NiGeSe3 (C2/m), 300 K by r2SCAN+rVV10 → lattice contribution to the thermal conductivity parallel to a 1.0 W/mK, lattice contribution to the b-axis thermal conductivity 21 W/mK, κ_L along c 1.0 W/mK
TiTa3O6 (R-3) by r2SCAN+U → root mean square atomic displacement (Ti, ∥ c, 298 K) 0.058 Å, square root of the mean-square displacement (MSD) of Ti along an axis normal to c at 298 K 0.061 Å, root mean square atomic displacement (Ta, ∥ c, 298 K) 0.049 Å, square root of the mean-square displacement (MSD) of Ta along an axis normal to c at 298 K 0.051 Å, root mean square atomic displacement (O, ∥ c, 298 K) 0.073 Å, square root of the mean-square displacement (MSD) of O along an axis normal to c at 298 K 0.071 Å
MgCd4O5 (I-4) by r2SCAN → frequency of the strongest IR mode 368 cm⁻¹, integrated molar absorption coefficient of the strongest IR band 2193 km/mol, total IR intensity 5346 km/mol, wavenumber of the highest-lying longitudinal polar phonon 554 cm⁻¹
SrTa2O3(PO4)2 (R-3m), electron carriers by r2SCAN with spin–orbit coupling → S (300 K, doping 1e+18 cm⁻³) -506 μV K⁻¹, S (300 K, doping 1e+19 cm⁻³) -310 μV K⁻¹, S (300 K, doping 1e+20 cm⁻³) -131 μV K⁻¹, S (300 K, doping 1e+21 cm⁻³) -79 μV K⁻¹
langasite-type Ba3Ga3NbSi2O14 by r2SCAN → phonon free energy at 50 K 71 meV atom⁻¹, phonon free energy at 100 K 69 meV atom⁻¹, phonon free energy at 200 K 59 meV atom⁻¹, phonon free energy at 298 K 41 meV atom⁻¹, phonon free energy at 600 K -48 meV atom⁻¹, phonon free energy at 1000 K -221 meV atom⁻¹
Ba2PtO3 (Immm), electron carriers by HSE06 with spin–orbit coupling → S (900 K, doping 1e+18 cm⁻³) -715 μV K⁻¹, S (900 K, doping 1e+19 cm⁻³) -517 μV K⁻¹, S (900 K, doping 1e+20 cm⁻³) -320 μV K⁻¹, S (900 K, doping 1e+21 cm⁻³) -129 μV K⁻¹
MoF4 (P1) by r2SCAN+U+rVV10 → specific heat capacity at constant volume c_V (T = 298 K) 0.578 J/(g K)
SrMg2As2 (P-3m1) by r2SCAN+rVV10 → phonon free energy at 50 K 33 meV atom⁻¹, phonon free energy at 100 K 29 meV atom⁻¹, phonon free energy at 200 K 12 meV atom⁻¹, phonon free energy at 298 K -16 meV atom⁻¹, phonon free energy at 600 K -145 meV atom⁻¹, phonon free energy at 1000 K -376 meV atom⁻¹
Gd4Hf3O12 (P-1) by r2SCAN and HSE06 → frequency of the strongest IR mode 274 cm⁻¹, integrated molar absorption coefficient of the strongest IR band 3382 km/mol, total IR intensity 18015 km/mol, wavenumber of the highest-lying longitudinal polar phonon 710 cm⁻¹
Y3TaO7 (C222_1) by r2SCAN → index of refraction for a-polarized light 2.059, refractive index for light polarized along the b axis 2.059, refractive index for light polarized along the c axis 2.023
Ge4SiS6 (Cc) by r2SCAN (remark: signs depend on the cell's orientation) → NLO coefficient d33 -14.7 pm/V, NLO coefficient d11 -11.4 pm/V, NLO coefficient d31 7.59 pm/V, NLO coefficient d32 6.98 pm/V, NLO coefficient d13 1.66 pm/V, NLO coefficient d12 1.12 pm/V
InAsS (P21/m), at 300 K by r2SCAN+rVV10 → v_median of heat carriers along the axis of largest κ 1.7 km s⁻¹, median lifetime of heat-carrying phonons along the direction of highest thermal conductivity 2.0 ps